Calculated properties

Within r2SCAN meta-GGA, Ga8Se in I4/mmm is found to have a hyperbolic window width ΔE of 0.00 eV, a C*ab of 2, a color coordinate L* of 95.3, an a* of 0.00, a colour coordinate b* of 2 and a minimum principal-axis plasma energy ħω_p,min of 7.43 eV.
Bi2 Sb2 Te3 (10-14) in #166 was studied in r²SCAN+rVV10, where its surface energy σ equals 0.45 J m⁻².
Within r²SCAN, with independent particles, Mo6 Ru1 Ti1 in #123 is found to have an Im(ñ) of the film at 365 nm of 3.57 and a n_film(365 nm) of 3.35.
As2 Bi1 Ho1 O8 in #119 was studied in HSE06 hybrid DFT (remark: 4f levels left out), where its computed Eg^dir equals 4.79 eV and its computed SOC-corrected band gap equals 4.33 eV.
Ca3N in P-3m1 was studied in GGA-PBEsol, where its density equals 2.07 g cm⁻³, its energy above the convex hull of competing phases equals 31 meV per atom and its Fermi-level density of states equals 0.48 per eV per atom.
B5 Ir11 Zn6 in #25 was studied in r2SCAN meta-GGA, where its density equals 15.57 g cm⁻³, its energy above the convex hull of competing phases equals -9 meV per atom, its cohesive energy equals 5.68 eV per atom and its Fermi-level density of states equals 0.25 per eV per atom.
Within r2SCAN meta-GGA, Ir1 O5 Ra2 in #62 is found to have a maximum local magnetic moment of 1.01 μB, a μ_0M_s of 0.00 T and an energy by which FM order is favored over the best competing order of -63 meV per magnetic atom.
The (112) surface of CuAu-I ordered InGaAs2 in P-4m2 was studied in r²SCAN+rVV10, where its E_vac − E_VBM equals 5.13 eV.